Calculated properties

compound & case & functional & remark & energetically favored charge state with the Fermi level at the top of the valence band of amorphous InGaZn$_4$O$_7$ [e] & thermodynamically stable charge state for E$_F$ at the a-InGaZn$_4$O$_7$ CBM [e] \\
\hline
substitutional tin (Sn_Zn) near the interface in an amorphous Al$_2$O$_3$-on-InGaZn$_4$O$_7$ stack, both layers amorphous & 4-coordinated site (all O) in amorphous InGaZn$_4$O$_7$, 1.4 Å away from interface 2 & HSE & one site in one model; shallow levels aren't counted; includes a wider rearrangement of the stack & 2 & 0.00 \\